DFT results

La2WO5(O2) in P2_1, monoclinic / r2SCAN+rVV10 / theoretical density 7.43 g/cc / energy relative to competing phases 130 meV/atom / E_coh 6.54 eV/atom
Zn2GeN2 in Pc / r2SCAN meta-GGA / formation enthalpy -0.22 eV/atom
IrV2O6 in P-31m, trigonal / r2SCAN+U / total magnetic moment per atom 0.11 μ_B/atom
PtSnO4(CO2) in P2_1, monoclinic / r2SCAN+rVV10 / average volume per atom 12.2 Å3/atom